Simulation summary

holmium-doped ZrO2, monoclinic P21/c polymorph, 18.8% cation-site substitution, 4.69% of O sites vacant as compensation, stress-free, Zr26Ho6O61 SQS supercell, one configuration
functional: r2SCAN+rVV10
monoclinic angle: 98.5 degrees
volume per cation site: 35.97 Å³

one cobalt adatom on a 1×1 commensurate rhodium overlayer two atomic layers thick on Cu(111)
functional: r2SCAN+rVV10
remark: this method missed its lab check on metal adatoms; probably depends on the cell's size; the slab's magnetism may be an artefact; the added element's arrangement is assumed
adsorption energy from the free atom (negative if bound): -4.870 eV

amorphous InGaZnO_x (In/Ga/Zn molar ratio 1/3/2), O atom (bonded to 1 In and 2 Ga; to 1 In, 2 Ga and 1 Zn without the defect; 2.57 Å from the defect) at an O vacancy (charge 0; the missing O was bonded to 2 Ga and 2 Zn; nearest metals Zn at 1.5 Å, Ga at 1.5 Å, Zn at 2.3 Å, Ga at 2.3 Å and Ga at 3.5 Å)
functional: HSE06 on r2SCAN geometries
remark: such values missed their lab check; a learned potential made the glass; the sign means little, as η is near 1
quadrupole coupling C_Q of ¹⁷O: 4.58 MHz

gas-phase protonolysis WO2Cl2 + (CH3)2NNH2 → WO2(CH3N(CH3)NH)Cl + HCl
functional: CCSD(T)//ωB97X-D3(BJ)
remark: the same calculation in ωB97M-V missed its lab check on activation energies; its basis overbinds saddles with such heavy atoms, so the barrier is probably too low
activation enthalpy at 298 K (from separated reactants, singlet path): -0.1 kJ/mol

atomically adsorbed hydrogen on C-covered Al3Ta(110) (Al-terminated, initial C coverage 9.3 per nm²), in-plane cell area 1.4 nm²
functional: rev-vdW-DF2
remark: the surface itself rearranges; the layer rearranges into a lower form than its reference; the layer has a lower arrangement that the search missed; the search may have missed a lower arrangement of the layer; may include a further rebuilding of the surface
shortest bond from adsorbate H to surface Al: 1.78 Å

bare Al(111), C atom (in C4H10AlO; bonded to H, O and 2 C) of the adsorbed product of the step AlMe2(OiPr) → AlMe(OiPr)* + Me*, coverage 0.91 per nm²
functional: PBEsol ΔSCF on r2SCAN+rVV10 geometries
remark: not checked against measurements; the product may have lower forms
core-level C 1s binding-energy shift (relative to C bonded to H, O and 2 C in gaseous AlMe2(OiPr), after adding the adsorbate-free surface's work function): -0.98 eV

scandium-doped, cation-deficient Zn0.67Mg0.33O, hexagonal BN-like polymorph with planarity enforced, 4.17% dopant and 2.08% compensating vacancies on cation sites, stress-free, Zn29Mg16Sc2O48 SQS supercell, one configuration
functional: DFT (r2SCAN)
remark: not checked against measurements
lattice constant a: 3.459 Å
lattice constant c: 4.344 Å

O diffusion along the Σ9 (221)[1-10] symmetric tilt grain boundary in bcc W
functional: RPBE
remark: the same calculation in r2SCAN missed its lab check
activation energy including any defect formation (along [1-10]): 1.38 eV
activation energy including any defect formation (along [11-4]): 1.38 eV
activation energy in the easiest direction minus the bulk's: 1.17 eV
activation energy in the easiest direction minus the bulk's, plus the segregation energy: -2.10 eV